DFT results

At the DFT-r2SCAN level, Al2NiY [Cmcm, #63] shows a density of 4.72 g/cm³, an E_compound − E_competing phases of -39 meV per atom, a cohesion energy of 4.67 eV/atom and a N(E_F) of 0.38 per eV per atom.